DFT results

* MgCd3HgO5 (P1): r2SCAN+rVV10 (remark: doubtful: the cell and its end members may not have kept one structure) energy of mixing from MgCd4O5 and MgHg4O5 in the I-4 structure -2.651 meV/atom
* Hg2Cd2MgO5 (P1, no. 1): PBEsol+D3(BJ) (remark: doubtful: it includes the strain energy of another functional's geometry) energy of mixing from MgCd4O5 and MgHg4O5 in the I-4 structure -2.961 meV/atom
* MgCdHg3O5 (P1): r2SCAN+rVV10 (remark: doubtful: the cell and its end members may not have kept one structure) energy of mixing from MgCd4O5 and MgHg4O5 in the I-4 structure -16.18 meV/atom